We ran ωB97M-V//r2SCAN+rVV10 on the reaction La(HCOO)* + 2 Cl* → La vacancy + LaCl2(HCOO)(g) at a top La atom (originally bonded to 8 Cl) on LaCl3 (10-10) (surface unit cell of 1.96 nm²) (remark: not checked against measurements) and found that its ΔE_des of the etch product is 5.49 eV.
We ran r2SCAN+rVV10 on the reaction O-Si(NCO)3* + NH3 → O-Si(NCO)2(NH2)* + HNCO (co-reactant's ligand exchange; following O-H* + Si(NCO)4 → O-Si(NCO)3* + HNCO; the grafted Si is bonded to one O of the surface) on α-cristobalite SiO2(101) with a single-silanol density of 4.9 nm⁻² (1.63 nm² surface cell) (remark: other bonds change too; the reference surface relaxed to a lower form) and found that its ZPE correction to the activation energy relative to the adsorbed state is -0.07 eV, its vibrational zero-point contribution to the saddle-point energy relative to the reactants at infinite separation is 0.10 eV and its ΔE_ZPE of reaction, separated products minus separated reactants is -0.01 eV.
We ran r²SCAN on an O atom (bonded to 1 In, 1 Ga and 2 Zn; 2.80 Å from the defect) at an O vacancy holding one H (charge -1; as H on metal; the missing O was bonded to 2 In, 1 Ga and 1 Zn; nearest metals In at 1.8 Å, In at 2.2 Å, Ga at 2.4 Å, Zn at 2.8 Å and Zn at 3.4 Å) in amorphous mixed oxide of indium, gallium and zinc in the atomic proportions 2:1:3 (remark: such values missed their lab check; a learned potential made the glass; it may ionize in a larger cell; metals trap two of the electrons, and in HSE06 such forms are almost never as stable as charge +1; includes a lasting rearrangement of the glass) and found that its C_Q(¹⁷O) is 2.81 MHz and its electric field gradient asymmetry parameter is 0.77.
We ran r²SCAN on Se_Si at a Lomer edge dislocation in Si (silicon) in Fd-3m (Burgers vector 1/2⟨110⟩, line along ⟨110⟩, glide plane (001), core structure: 5/7 ring, one defect per 15.4 Å of line) (remark: this method missed its lab check; may be much too strong, as the cell's other dislocations add to the shear; the crystal between the cell's cores is strongly sheared) and found that its binding energy to the dislocation (positive = attractive) at a Fermi level 0.21 eV above the VBM is 0.85 eV and its binding energy to the dislocation (positive = attractive) at a Fermi level 0.54 eV above the VBM is 1.07 eV.
When the (Lu_Hf + Ti_Hf) complex in monoclinic hafnia (charge 0, spin 1/2, about C1 symmetry, nucleus: O with 1 Ti at 2.08 Å and 2 Hf at 2.23 to 2.27 Å, with the most spin) is calculated with r2SCAN on HSE06 geometries (remark: in a test radical the isotropic part was over 25% off the all-electron value), the isotropic ¹⁷O hyperfine constant A_iso is -85.3 MHz and the electron–nuclear dipolar coupling constant T for ¹⁷O (A∥ = A_iso + 2T) is -105 MHz.
We ran HSE06 on r2SCAN geometries on an O atom (bonded to 4 In; to 3 In without the defect; 2.60 Å from the defect) at an O vacancy holding two H (charge 0; as two H on metals; the missing O was bonded to 4 In; nearest metals In at 1.9 Å, In at 2.1 Å, In at 2.4 Å, In at 2.6 Å and In at 3.4 Å) in amorphous indium zinc oxide with an atomic In:Zn ratio of 2:1 (remark: such values missed their lab check; a learned potential made the glass) and found that its C_Q(¹⁷O) is -3.70 MHz.
We ran transition-state theory on RPBE with r2SCAN+rVV10's prefactor on a single Bi atom adsorbed on Ru(0001) (remark: the same calculation in r2SCAN+rVV10 missed its lab check on barriers; only a scale, as the barrier is under 3 kT) and found that its jump rate per path along the easiest diffusion direction at 100 °C is 5.7e+10 s⁻¹, its jump rate per path along the easiest diffusion direction at 250 °C is 1.3e+11 s⁻¹ and its jump rate per path along the easiest diffusion direction at 400 °C is 2.2e+11 s⁻¹.
We ran G0W0@ωB97X-D3(BJ)//ωB97X-D3(BJ) on gaseous NiCpH (name: (cyclopentadienyl)hydridonickel) (remark: not checked against measurements) and found that its binding energy of occupied level 19, counted from the highest, with levels of like energy grouped is 14.2 eV, its binding energy of occupied level 20, counted from the highest, with levels of like energy grouped is 14.3 eV, its binding energy of occupied level 21, counted from the highest, with levels of like energy grouped is 18.0 eV, its binding energy of occupied level 22, counted from the highest, with levels of like energy grouped is 18.4 eV, its binding energy of occupied level 23, counted from the highest, with levels of like energy grouped is 23.0 eV and its binding energy of occupied level 24, counted from the highest, with levels of like energy grouped is 27.6 eV.